First-principles data

At the a mean-field microkinetic model on RPBE//rev-vdW-DF2 (worse than guessing on published processes) level, plasma-free ALD of Rh metal on Rh(111) with [RhCl(CO)2]2 and O3 (doses: 10 Pa for 2 s then 100 Pa for 10 s, with 5 s purges) (remark: this model missed its lab check; the model has no sink for the precursor's carbon, so any that stays limits growth; no growth of Rh, with solid RhO2 favoured; that may be false, as this functional puts deposition too far uphill) shows a net Rh loading per cycle at T = 100 °C of 0.00 atoms/nm², a net Rh loading per cycle at T = 200 °C of 0.00 atoms/nm² and a net Rh loading per cycle at T = 300 °C of 0.00 atoms/nm².